V_N near the Si3N4/Al0.25Ga0.75N interface on the polar faces of Al0.25Ga0.75N (1.8 Å inside the a-Si3N4 layer, measured from interface 2 with the N-face (000-1) of Al0.25Ga0.75N, site bonded to 3 Si atoms) was studied in HSE06 hybrid DFT (remark: one site in one model; a metastable level; the glass itself may hold the carrier; the carrier is trapped on other atoms nearby; this method missed its lab check), where its (+1/0) charge transition level above the VBM of Al0.25Ga0.75N equals 3.24 eV, its thermodynamic transition level (+1/0), energy below the conduction band edge of Al0.25Ga0.75N equals 0.48 eV, its trap energy E_T − E_V for the +1/0 transition, with respect to the a-Si3N4 valence band equals 2.67 eV and its (+1/0) charge transition level below the CBM of amorphous Si3N4 equals 1.77 eV.

Within HISS, interstitial H near the Al2O3/Al0.25Ga0.75N(0001) interface (4.6 Å into the Al0.25Ga0.75N from interface 1, the Ga face, (0001), of Al0.25Ga0.75N against Al2O3, bonded to 1 N at charge +1, bonded to 1 Al + 2 Ga at charge -1) (remark: one site in one model; a metastable level in HSE06; the H stays a proton, with its electrons on the stack's own atoms; the same calculation in HSE06 missed its lab check) is found to have a (+1/0) charge transition level above the VBM of Al0.25Ga0.75N of 4.32 eV.

Within HSE06 hybrid DFT, an N dangling bond (backed by two Ga and one Al) near the interface of SiO2 on the polar faces of Al0.25Ga0.75N (1.1 Å into the Al0.25Ga0.75N from interface 2, the N face, (000-1), of Al0.25Ga0.75N against SiO2) (remark: one site in one model; this method failed its lab check on Si and SiC) is found to have a (0/-1) charge transition level above the VBM of Al0.25Ga0.75N of 1.75 eV, a thermodynamic transition level (0/-1), energy below the conduction band edge of Al0.25Ga0.75N of 1.97 eV, a trap energy E_T − E_V for the 0/-1 transition, with respect to the a-SiO2 valence band of 2.63 eV and a (0/-1) charge transition level below the CBM of amorphous SiO2 of 4.84 eV.